{"formula": "B₃N₂As", "sg": "I4̄m2", "case": "uniaxial strain ε = -3.6% along [001]", "xc": "HSE06", "theoretical minimum direct energy gap [eV]": 2.056}
{"formula": "In₂Ga₃Sb₅", "sg": "I4̄m2", "expt.": "Ga0.6In0.4Sb (alloy, F-43m): band gap 0.4 eV (polycrystal, 300 K, electrical and optical)", "xc": "HSE06", "theoretical minimum direct energy gap [eV]": 0.419}
{"formula": "Ga₂O₃", "sg": "Pnnm", "expt.": "Ga2O3 (β, C2/m): smallest direct gap 4.9 eV (ARPES)", "xc": "GLLB-SC", "theoretical minimum direct energy gap [eV]": 4.045}
{"formula": "Li₄CdN₂", "sg": "R3̄m", "xc": "HSE06", "theoretical minimum direct energy gap [eV]": 2.461, "harmonic mean of the directional hole effective masses [m_0]": 1.089}
{"formula": "Sc₂CdO₄", "sg": "R3m", "xc": "HSE06", "theoretical minimum direct energy gap [eV]": 3.734}
{"formula": "Cs₃RbTe₂", "sg": "P4̄m2", "case": "biaxial ε_∥ = +0.75%, (001) plane", "xc": "LDA", "theoretical minimum direct energy gap [eV]": 1.735}
{"formula": "Tl₂HSCl", "sg": "P4mm", "xc": "PBEsol", "theoretical minimum direct energy gap [eV]": 1.090}
{"formula": "PbZnSSe", "sg": "P6₃mc", "xc": "M05-2X", "theoretical minimum direct energy gap [eV]": 4.276}